According to r²SCAN, monoclinic C1 Se1 Te2 Y4 in P2/m has a real part ε1 of the complex permittivity for 633 nm light of 6.1 and an imaginary dielectric function ε2(633 nm) of 6.8.

At the r²SCAN+rVV10 level, tetragonal Bi1 Sn2 Y1 in P4/mmm shows a volume-specific absorption cross-section σ_abs/V of a small sphere in H₂O (400–700 nm) of 11 μm²/μm³ and a volume-specific absorption cross-section σ_abs/V of a small sphere in H₂O (700–1350 nm) of 2.6 μm²/μm³.

According to r²SCAN, Ba2Pd3In6 in P-62m has a formation enthalpy of -0.58 eV atom⁻¹.

According to r²SCAN, tetragonal Au4 Sc1 in I4/m has a DOS at EF of 0.29 per eV per atom.